| crystal | system | functional | remark | mean initial-state Ge 2p core-level shift (CLS), referenced to the average BE inside the Ge [eV] | minimum Ge 2p binding-energy shift in the initial-state approximation, referenced to the mean line inside the germanium [eV] | max. initial-state Ge 2p BE shift (vs. mean BE in the Ge interior) [eV] |
|---|---|---|---|---|---|---|
| GeO2/Ge(001) (model 2) | model's 5 Ge atoms bonded to three O and one Ge in the Ge in a stack | PBEsol on HSE06 geometries | atoms' shifts narrowly missed their lab check; one small model of the interface | 0.08 | -0.09 | 0.29 |